SeOBr2 [P-1] | HSE06+D3 | calculated band gap: 3.2 eV
CsRbO [Pnma] | hybrid DFT (HSE06) | calculated band gap: 1.7 eV
ClCuHgS [Pbam] | hybrid DFT (HSE06) | calculated band gap: 1.9 eV [expt.: ClCuHgS (orthorhombic): band gap = 1.52 eV (298 K)]
BaCaO4Ti [Cmcm] | hybrid DFT (HSE06) | calculated band gap: 5.4 eV
Rb3TiF6 [I4/mmm] | r2SCAN+U | calculated band gap: 2.0 eV
Cr2Li2O8Pd [P-1] | DFT (r2SCAN) | calculated band gap: 1.1 eV
Br4Cl3Cr3Te [P3m1] | hybrid DFT (HSE06) | calculated band gap: 2.6 eV
F3HgTl [Pnma] | r2SCAN+rVV10 | calculated band gap: 1.7 eV
F2Na [C2/m] | r2SCAN+rVV10 | calculated band gap: 2.3 eV
K4MgAs2 [P-4m2] | DFT (PBE) | calculated band gap: 0.0 eV
Ba4Fe3O12Zr [Im-3] | DFT (PBE) | calculated band gap: 0.5 eV
CaCuBi [P63/mmc] | DFT (PBE) | calculated band gap: 0.0 eV
KS6ScSn2 [C2/m] | G0W0 with spin-orbit coupling | calculated band gap: 3.0 eV
As2S3 [C2] | hybrid DFT (HSE06) | calculated band gap: 2.0 eV [expt.: As2S3 (amorphous): optical gap = 2.32 eV (300 K, liquid quenched)]
Fe3Nb3SbTe3 [R3m] | hybrid DFT (HSE06) | calculated band gap: 0.8 eV
ordered Hf0.5Zr0.5Cl4 [P2] | hybrid DFT (HSE06) | calculated band gap: 4.8 eV